DFT results

HSE06 predicts that pyrite-type CdSe2 has a net spin moment of 0.00 μ_B/atom.
HSE06 gives stannite CuZn2GaSe4 a calculated electronic band gap of 1.80 eV.
r²SCAN+U gives Mg(VO)2(PO4)2 in #14 a maximum magnetic moment on an individual atom of 0.73 Bohr magnetons, a net magnetization of 0.00 T and a lowest energy among non-FM spin configurations, referenced to FM of -2 meV per magnetic atom.
r2SCAN gives Eu3Ta2O8 in #88 a formation energy from the elements of -3.23 eV atom⁻¹.
r2SCAN gives TcRuSi in #62 (spin-orbit: if heavy) a logarithmic moment ω_log of the Eliashberg spectral function at the r2SCAN level, after any spin-orbit correction of 20.0 meV, a clean-limit λL (r2SCAN, SOC-corrected where applicable) of 81 nm, a coherence length ξ of the defect-free superconductor from r2SCAN, with any correction for spin-orbit interaction of 42 nm, a relative spread of the superconducting gap over the Fermi surface (r2SCAN, with any SOC correction) of 27 % and a product λ⟨ω²⟩ of EPC constant and mean square phonon frequency in r2SCAN, with any SOC correction of 370 meV².
PBEsol+U predicts that CrTiNbO6 in P3 has a high-frequency relative permittivity of 7.79, a lowest zone-centre optical mode frequency of 95 cm-1, a highest phonon frequency at Γ with the non-analytical term correction of 799 cm-1, a static birefringence of 6.79 and an ω_min of the polar optical modes of 95 cm-1.
r²SCAN with independent particles and HSE06's gap, where absorption reaches 1 per μm predicts that Si3F10 in P-1 has a threshold energy hν for an absorption coefficient of 1 per micron of 2.94 eV.
r2SCAN predicts that Nb5In2Si in #140 has a ρ_calc of 8.26 g/cc, an energy relative to the most stable decomposition products of 34 meV/atom, a cohesive energy of 5.46 eV atom⁻¹ and a density of states at the Fermi level of 0.68 per eV per atom.